Calculated properties

r2SCAN gives La₂AgGa₃ in Fmmm a 4s orbital population per Ga atom (occupied states) of 1.1, a DOS-weighted average of E − E_F over occupied Ga 4s states of -6.36 eV, a 4p orbital population per Ga atom (occupied states) of 2.3 and a DOS-weighted average of E − E_F over occupied Ga 4p states of -1.98 eV.
r2SCAN gives Ca₅Ir₃O₁₂ in P6̄2m a 5d orbital population per Ir atom (occupied states) of 6.5, a DOS-weighted average of E − E_F over occupied Ir 5d states of -4.18 eV, a 2p orbital population per O atom (occupied states) of 5.1 and a DOS-weighted average of E − E_F over occupied O 2p states of -3.94 eV.
r2SCAN+rVV10 predicts that GeSe₂ in Fdd2 has a 4s orbital population per Ge atom (occupied states) of 1.3, a VBM-referenced center of mass of the occupied Ge 4s partial DOS of -9.33 eV, a 4p orbital population per Ge atom (occupied states) of 2.3, a 4p orbital population per Se atom (occupied states) of 4.3 and a VBM-referenced center of mass of the occupied Se 4p partial DOS of -2.09 eV.
r2SCAN gives CaRh2O4 in Fd-3m a 4d orbital population per Rh atom (occupied states) of 7.3, a VBM-referenced center of mass of the occupied Rh 4d partial DOS of -2.29 eV, a 2p orbital population per O atom (occupied states) of 5.0 and a VBM-referenced center of mass of the occupied O 2p partial DOS of -4.50 eV.
r2SCAN predicts that Ti4Mo3Ni in Pmmm has a 3d orbital population per Ti atom (occupied states) of 2.9, a DOS-weighted average of E − E_F over occupied Ti 3d states of -1.60 eV, a 4d orbital population per Mo atom (occupied states) of 5.5, a DOS-weighted average of E − E_F over occupied Mo 4d states of -1.76 eV, a 3d orbital population per Ni atom (occupied states) of 8.8 and a DOS-weighted average of E − E_F over occupied Ni 3d states of -2.25 eV.
r2SCAN+rVV10 predicts that La5AlS4 in I4/m has a 3p orbital population per S atom (occupied states) of 4.5 and a DOS-weighted average of E − E_F over occupied S 3p states of -4.36 eV.
r2SCAN+rVV10 predicts that Tl₂Zr₂SnSe₆ in C2/m has a 6s orbital population per Tl atom (occupied states) of 1.9, a VBM-referenced center of mass of the occupied Tl 6s partial DOS of -4.90 eV, a 6p orbital population per Tl atom (occupied states) of 0.9, a 4d orbital population per Zr atom (occupied states) of 2.6, a 5s orbital population per Sn atom (occupied states) of 1.9 and a VBM-referenced center of mass of the occupied Sn 5s partial DOS of -5.41 eV.
r2SCAN predicts that Zr₅Ru₃ in P4/mmm has a 4d orbital population per Zr atom (occupied states) of 3.0, a DOS-weighted average of E − E_F over occupied Zr 4d states of -2.02 eV, a 4d orbital population per Ru atom (occupied states) of 7.4 and a DOS-weighted average of E − E_F over occupied Ru 4d states of -2.57 eV.
r2SCAN+U gives NbVO4 in C2221 a 4d orbital population per Nb atom (occupied states) of 2.5, a VBM-referenced center of mass of the occupied Nb 4d partial DOS of -6.21 eV, a 3d orbital population per V atom (occupied states) of 3.1, a VBM-referenced center of mass of the occupied V 3d partial DOS of -2.56 eV, a 2p orbital population per O atom (occupied states) of 4.9 and a VBM-referenced center of mass of the occupied O 2p partial DOS of -4.72 eV.
r2SCAN gives Zr₂NiPdAg₂In₂ in P4̄m2 a 4d orbital population per Ag atom (occupied states) of 9.7, a DOS-weighted average of E − E_F over occupied Ag 4d states of -5.64 eV, a 5s orbital population per In atom (occupied states) of 1.2, a DOS-weighted average of E − E_F over occupied In 5s states of -6.47 eV, a 5p orbital population per In atom (occupied states) of 2.7 and a DOS-weighted average of E − E_F over occupied In 5p states of -2.91 eV.
r2SCAN predicts that Ba₂ZnGa₄Si₃ in P4̄m2 has a 4p orbital population per Ga atom (occupied states) of 2.4, a DOS-weighted average of E − E_F over occupied Ga 4p states of -3.72 eV, a 3p orbital population per Si atom (occupied states) of 3.0 and a DOS-weighted average of E − E_F over occupied Si 3p states of -3.53 eV.
r2SCAN+U predicts that CsAcMo₂O₇ in P4/mmm has a 5p orbital population per Cs atom (occupied states) of 5.9, a VBM-referenced center of mass of the occupied Cs 5p partial DOS of -8.62 eV, a 6d orbital population per Ac atom (occupied states) of 1.0, a VBM-referenced center of mass of the occupied Ac 6d partial DOS of -4.22 eV, a 5f orbital population per Ac atom (occupied states) of 0.4 and a VBM-referenced center of mass of the occupied Ac 5f partial DOS of -3.76 eV.
r2SCAN+rVV10 predicts that C₁₀H₁₆N₂O₈ in P1̄ has a 2p orbital population per N atom (occupied states) of 3.9 and a VBM-referenced center of mass of the occupied N 2p partial DOS of -6.57 eV.
r2SCAN+rVV10 gives C16H11NO2 in P-1 a 2p orbital population per N atom (occupied states) of 3.5 and a VBM-referenced center of mass of the occupied N 2p partial DOS of -6.21 eV.
r2SCAN+rVV10 predicts that Rb₂CrTiS₄ in Fddd has a 4p orbital population per Rb atom (occupied states) of 6.0, a VBM-referenced center of mass of the occupied Rb 4p partial DOS of -11.54 eV, a 3d orbital population per Cr atom (occupied states) of 4.8, a VBM-referenced center of mass of the occupied Cr 3d partial DOS of -2.27 eV, a 3d orbital population per Ti atom (occupied states) of 2.7 and a 3p orbital population per S atom (occupied states) of 4.8.
r2SCAN+U gives Nd₂CoPtO₆ in P2₁/c a 2p orbital population per O atom (occupied states) of 4.9 and a VBM-referenced center of mass of the occupied O 2p partial DOS of -3.22 eV.